According to MEAM (force field), the (11-20) surface of NiPt (space group P3m1) (4.0 Å film) has a surface energy σ of 1.93 J/m2.

At the vdW-DF-cx level, Nb incorporated on the Si sublattice (Nb_Si) in zinc-blende SiGe (on 1 of 27 sublattice sites) (remark: doubtful: it includes the strain energy of another functional's geometry) shows a substitution energy E_sub of 2.96 eV.

At the HSE06 hybrid DFT level, a neutral missing S atom (V_S) (site 2 of 3) in Pb6S5Te (space group #12) (36-atom host supercell) shows a theoretical largest energy gap near the Fermi level of 0.615 eV and a theoretical highest occupied to lowest unoccupied eigenvalue gap of 0.615 eV.

At the HSE06 hybrid DFT level, a film, in (10-10) orientation, of Fe3Ga intermetallic (approximately 13 Å thick, with Ni on the outermost Fe sites) shows a theoretical VBM–CBM gap of 0.00 eV.

At the DFT (PBEsol) level, NaLiRa2Ag2As4 (space group #21) shows an isotropic aggregate VP of 3.613 km/s, a vt (polycrystal) of 2.096 km/s and a Debye temperature from elastic constants of 241.3 K.

According to MACE-MPA-0 (machine-learned potential), L12 Ni3Ge (space group Pm-3m) has a cell volume per atom of 11.4 Å3/atom.

At the PBEsol+DMFT level, CaFeOSe (space group P21) shows a largest lasting magnetic moment of any d shell in the paramagnetic regime of 3.793 μ_B and a maximum instantaneous local moment of a d shell of 3.822 μ_B.

According to HISS, a (100) slab of PdGeBi (space group #12) (thickness t = 8.8 Å) has a D(E) averaged from about 0.2 eV below to about 0.2 eV above EF of 0.286 states/eV per atom.